Simulation summary

Ga4Al2PSb3As2 [P1] by r2SCAN meta-GGA -> reciprocal of the direction-averaged inverse hole effective mass 0.176 m0, mixing enthalpy with respect to R3 Ga4Al2PAs5 and R3 Ga4Al2PSb5 20.70 meV/atom
CoPSe [Pca2_1] by TM (remark: doubtful) -> reciprocal of the direction-averaged inverse hole effective mass 0.422 m0
InAt3 [C2/m] by DFT-LDA -> reciprocal of the direction-averaged inverse hole effective mass 0.976 m0
HgTeCl [P-1], 2D sheet, thickness of 4 layers by r2SCAN+D3(BJ)+SOC -> reciprocal of the direction-averaged inverse hole effective mass 0.266 m0
HfSnPtSe6 [R3], 2D sheet, thickness of 2 layers by r2SCAN+D3(BJ) -> reciprocal of the direction-averaged inverse hole effective mass 0.339 m0
K2Na2OBr2 [I4/mmm] by DFT-LDA (remark: doubtful) -> reciprocal of the direction-averaged inverse hole effective mass 1.194 m0
GaAl4PAs4 [Imm2] by HLE17 -> reciprocal of the direction-averaged inverse hole effective mass 0.281 m0
HgSnS [P3m1] by r2SCAN meta-GGA (remark: doubtful: the gap is so narrow that the bands may be inverted) -> reciprocal of the direction-averaged inverse hole effective mass 0.459 m0
Lu6IrO12 [R-3] by r2SCAN meta-GGA -> reciprocal of the direction-averaged inverse hole effective mass 2.745 m0, modulus of rigidity (Hill average) 74.12 GPa, polycrystalline Young's modulus (Hill) 193.3 GPa, elastic tensor component C11 257.7 GPa, elastic tensor component C12 134.3 GPa, elastic tensor component C13 105.2 GPa
CdSn5Te5S [Cm] by r2SCAN meta-GGA (remark: doubtful: the gap is so narrow that the bands may be inverted) -> reciprocal of the direction-averaged inverse hole effective mass 0.141 m0
Pt4Ag2Se3S3 [P3m1] by HSE06 hybrid DFT -> reciprocal of the direction-averaged inverse hole effective mass 0.907 m0, mixing enthalpy with respect to P-3m1 Pt2AgSe3 and P-3m1 Pt2AgS3 9.298 meV/atom
Li6VSbO8 [P2] by DFT (PBEsol) (remark: doubtful) -> reciprocal of the direction-averaged inverse hole effective mass 1.751 m0
AgInGeO4 [I-4] by r2SCAN meta-GGA (remark: doubtful) -> reciprocal of the direction-averaged inverse hole effective mass 3.473 m0
Ag2CdSnS3Se [Cm] by mBJ -> reciprocal of the direction-averaged inverse hole effective mass 0.593 m0, median optical transition energy 5.978 eV
CaOCl [C2/m] by r2SCAN+D3(BJ) (remark: doubtful) -> reciprocal of the direction-averaged inverse hole effective mass 2.435 m0
NaCdPS4 [I-4] by TASK -> reciprocal of the direction-averaged inverse hole effective mass 1.828 m0